DFT results

| compound | symmetry | system | functional | remark | maximum local spin moment [μ_B] |
|---|---|---|---|---|---|
| ReLa2LiO6 | No. 14 | - | DFT-PBEsol | doubtful: differences from other cells or methods may come from unequal k-meshes, smearings or other settings | 0.964 |
| NbCrCa2O6 (010) surface | No. 14 | 5.5 Å slab | DFT-PBEsol | not the ground state | 2.167 |
| fluorite NpO2 (111) surface | - | 12.3 Å slab | DFT-PBEsol | - | 2.656 |
| RhCoF6 (11-20) surface | No. 148 | 7.4 Å slab | DFT-r2SCAN | - | 2.978 |
| CuBa2P2O8 | - | (001) slab, thickness ≈ 13 Å | EV93 | not the ground state | 0.627 |
| Ni2CoFe2Mn (110) surface | No. 123 | 3.4 Å slab | DFT-PBEsol | doubtful | 3.720 |
| FeRbS2O8 | No. 147 | - | r²SCAN+rVV10 | not the ground state | 4.117 |
| CrLiRb2Br6 (10-10) surface | No. 164 | 12.6 Å slab | DFT (LDA) | - | 2.888 |